DFT results

| Crystal | Symmetry | Theory | Remark | Total magnetic moment per atom [μB per atom] |
|---|---|---|---|---|
| monoclinic MnCoGeSi | P2$_{1}$ | r2SCAN meta-GGA | the magnetic order is undecided | 0.00 |